First-principles data

Compound & Symmetry & Case & Method & Remark & Result \\
\hline
Ni6In2N & Fm-3m & - & HSE06 & doubtful: it includes the strain energy of another functional's geometry & formation enthalpy -0.10 eV/atom \\
KTlTeSe4 & No. 8 & neutral Te-on-Se antisite defect (site 2 of 2), 28-atom cell, from the pure elements & HSE06 & doubtful: it includes the strain energy of another functional's geometry & formation energy E_f 0.17 eV \\
CaCdV2O7 & No. 5 & - & r²SCAN+D3(BJ) & doubtful & hole effective mass (harmonic mean over directions) 3.408 m₀ \\
RuRhCoAl(11-20) surface & No. 156 & 5.4 Å film & LDA & - & total magnetic moment per atom 0.57 Bohr magnetons per atom \\